Ba6Se4S (space group C2/m), +1% biaxial strain in the (100) plane | DFT-PBEsol | E<sub>strained</sub> − E<sub>unstrained</sub> 1.036 meV per atom | average in-plane normal stress (+ tensile, − compressive) 0.510 GPa
CoNi<sub>3</sub>Si<sub>4</sub> (space group Pmc2<sub>1</sub>, no. 26), under biaxial strain of -3% in the (001) plane | GFN1-xTB (tight binding) (remark: doubtful: it relaxed to a cell whose proportions differ from the given one's by over 8%) | E<sub>strained</sub> − E<sub>unstrained</sub> 10.88 meV per atom | average in-plane normal stress (+ tensile, − compressive) -4.639 GPa
MoPt<sub>4</sub> (space group I4/m, no. 87), under biaxial strain of +2.4% in the (001) plane | PET-MAD-S 1.6 (machine-learned potential) | E<sub>strained</sub> − E<sub>unstrained</sub> 15.88 meV per atom | average in-plane normal stress (+ tensile, − compressive) 6.817 GPa
CsY<sub>5</sub>S<sub>8</sub> (space group C2/m, no. 12), under biaxial strain of -1.2% in the (001) plane | PET-OMat-S (machine-learned potential) | E<sub>strained</sub> − E<sub>unstrained</sub> 2.400 meV per atom | average in-plane normal stress (+ tensile, − compressive) -1.166 GPa
anatase (TiO<sub>2</sub>), under biaxial strain of +1% in the (001) plane | DFT-PBEsol | E<sub>strained</sub> − E<sub>unstrained</sub> 1.928 meV per atom | average in-plane normal stress (+ tensile, − compressive) 2.901 GPa
UCuP2 (space group I4/mmm), +4.5% biaxial strain in the (001) plane, other dimensions held | PET-OMat-S (machine-learned potential) | E<sub>strained</sub> − E<sub>unstrained</sub> 51.65 meV per atom | average in-plane normal stress (+ tensile, − compressive) 10.03 GPa
ordered Zr<sub>0.5</sub>Ti<sub>0.5</sub>S<sub>2</sub> (space group P2/m, no. 10), under biaxial strain of +1.5% in the (100) plane | DFT (LDA) | E<sub>strained</sub> − E<sub>unstrained</sub> 3.986 meV per atom | average in-plane normal stress (+ tensile, − compressive) 2.555 GPa
SiGe3N4O2 (space group P1), +1.5% biaxial strain in the (001) plane | DFT-r2SCAN (remark: doubtful: two programs disagree under PBEsol) | E<sub>strained</sub> − E<sub>unstrained</sub> 4.086 meV per atom
Pd<sub>3</sub>Co (space group P6<sub>3</sub>/mmc, no. 194), under biaxial strain of +0.75% in the (0001) plane | MACE-MPA-0 (machine-learned potential) | E<sub>strained</sub> − E<sub>unstrained</sub> 1.420 meV per atom | average in-plane normal stress (+ tensile, − compressive) 2.046 GPa
K<sub>2</sub>CdTiO<sub>4</sub> (space group I-4, no. 82), applied [001]–[110] shear of +1.12% | DFT-PBEsol | E<sub>strained</sub> − E<sub>unstrained</sub> 0.159 meV per atom | τ<sub>shear</sub> 0.263 GPa
LaCoGe (space group P4/nmm, no. 129), under biaxial strain of -0.75% in the (001) plane | rVV10 (remark: doubtful) | E<sub>strained</sub> − E<sub>unstrained</sub> 0.958 meV per atom
NaZn<sub>4</sub>As<sub>3</sub> (space group R-3m, no. 166), -0.8% [11-20] uniaxial strain | DFT-r2SCAN | E<sub>strained</sub> − E<sub>unstrained</sub> 0.489 meV per atom | uniaxial stress σ (positive in tension) -0.895 GPa